Mn2GaGe (P21), (021) surface | r2SCAN | surface energy per unit area: 1.08 J m-2
Zr4FePt (I422), (211) surface | r2SCAN | surface energy per unit area: 1.78 J m-2
trigonal YCu2P2 (P-3m1), (10-11) facet | r2SCAN | surface energy per unit area: 0.76 J m-2
hexagonal Fe6Ge2Si (P-62m), (30-32) facet | r2SCAN | surface energy per unit area: 1.61 J m-2
monoclinic Sc5Se6 (C2/m), (010) facet | r2SCAN | surface energy per unit area: 0.45 J m-2
Ti5Os (Cmmm), (150) surface | r2SCAN | surface energy per unit area: 2.25 J m-2
monoclinic BaIn4Se7 (Pc), (100) facet | r2SCAN+rVV10 | surface energy per unit area: 0.50 J m-2
orthorhombic Be2InSbN4 (Pmn21), (010) facet | r2SCAN | surface energy per unit area: 1.08 J m-2
orthorhombic DyNi4Si (Cmmm), (100) facet, nonmagnetic calculation | r2SCAN | surface energy per unit area: 2.14 J m-2
Ba3ZnO4 (Pnma), (001) surface | r2SCAN+rVV10 | surface energy per unit area: 0.77 J m-2
CaLaMnNbO6 (Pc), (010) surface | r2SCAN+U | surface energy per unit area: 1.07 J m-2
rhombohedral CdAl10O16 (R3m), (0001) facet | r2SCAN | surface energy per unit area: 1.24 J m-2
orthorhombic Sr(SH)I (Pnma), (100) facet | r2SCAN+rVV10 (remark: perhaps lowered by a distortion) | surface energy per unit area: 0.36 J m-2
tetragonal Ba2SrSn2O7 (I4/mmm), (001) facet | r2SCAN | surface energy per unit area: 0.53 J m-2
Sc3Rh4Hg (R-3m), (0001) surface | r2SCAN | surface energy per unit area: 1.64 J m-2
monoclinic AgZnInSe3 (Cm), (010) facet | r2SCAN | surface energy per unit area: 0.34 J m-2